Simulation summary

At the SevenNet-0 (machine-learned potential) level, La5Si2O12 (C2/m, no. 12) shows a highest zone-centre vibration of the computed cell of 652.9 cm⁻¹.

At the MACE-MPA-0 (machine-learned potential) level, Mg3Ga2O6 (R3m) (-0.8% biaxial strain in the (0001) plane) shows an energy relative to the unstrained cell of 1.314 meV/atom and a mean in-plane stress, positive in tension of -2.314 GPa.

At the LDA level, AuPd4 (I4/mmm, no. 139) shows a density of states within about 0.2 eV of the Fermi level of 1.275 states/eV per atom.

According to PBEsol, GeSi2 (I41/amd, no. 141) (at 1.5 GPa) (remark: without LO-TO splitting) has a highest zone-center phonon frequency of 492 cm⁻¹.